Calculated properties

tetragonal NbRuRhAl in P4mm, (110) face, 4.2 Å slab; DFT (PBEsol); surface energy 2.3 J/m2
ScMoC2, film, in (11-20) orientation,, thickness ≈ 8 Å, indices referred to the ordered cell, Lu substituted for the outermost Sc; hybrid DFT (HSE06); density of states within about 0.2 eV of the Fermi level 0.149 states/eV per atom; spin polarisation near the Fermi level 94.05 %; largest spin moment on one atom 0.665 μB
tetragonal Ti3GeO8 in P-4m2, Nb_Ti center (site 1 of 2), site fraction 1/12; DFT (r2SCAN); lattice constant a 3.753 Å; lattice constant c 9.646 Å; mean distance from the doped site to its 6 nearest neighbours 1.974 Å; change in volume per atom 0.992 %
trigonal HfNb2VN4 in P3m1, Va_Nb^× center (site 1 of 2), simulation box of 32 atoms; TM; density of states within about 0.4 eV of the Fermi level 0.374 states/eV per atom
tetragonal ordered Hf0.5Ti0.5Al in P4/mmm, Al_Ti^× center, simulation box of 32 atoms; HISS; density of states within about 0.4 eV of the Fermi level 0.411 states/eV per atom
trigonal Cu3In2 in P-3m1, (0001) face, 16.1 Å slab; DFT (r2SCAN); mean distance to the nearest neighbour 2.574 Å; distance between the film's outermost nuclei 14.49 Å; shortest distance between two atoms 2.549 Å
rhombohedral LaAlO3 in R-3c, As_O center, site fraction 1/24; hybrid DFT (HSE06) (remark: doubtful: it includes the strain energy of another functional's geometry); substitution energy 10.7 eV
In6Ga2P2As5Te in Cm, close pair; r2SCAN+D4+SOC (remark: doubtful: it includes the strain energy of another functional's geometry); interaction energy of the pair (negative for attraction) 0.312 eV
In6Al2N5P3 in Cm, neutral P vacancy (site 2 of 3), 32-atom cell; HISS; density of states within about 0.4 eV of the Fermi level 0.101 states/eV per atom
Nb2C in Pnma; vdW-DF3-opt1; volume 14 Å³/atom
orthorhombic Zr3AlSe in Cmcm; BLYP; density of states within about 0.4 eV of the Fermi level 0.630 states/eV per atom
Sc3Zr, film, in (0001) orientation,, around 8 Å in thickness; DFT (PBEsol); density of states within about 0.2 eV of the Fermi level 1.776 states/eV per atom
Mg4Pt2GaSi in P-6m2; hybrid DFT (HSE06) (remark: doubtful: it includes the strain energy of another functional's geometry); formation energy -0.7 eV/atom
Pt3Se4 in R-3m, I substituting for Se (site 2 of 2), 1 in 16; HISS; density of states within about 0.4 eV of the Fermi level 0.234 states/eV per atom
Ca2TiPt3Si4 in C222, Cu substituting for Pt (4-fold site), 1 in 9; r2SCAN+rVV10; density of states within about 0.4 eV of the Fermi level 0.423 states/eV per atom
SrAuAs in P-6m2, Hg substituting for Au (site 2 of 2), 1 in 12; DFT (PBEsol); density of states within about 0.4 eV of the Fermi level 0.182 states/eV per atom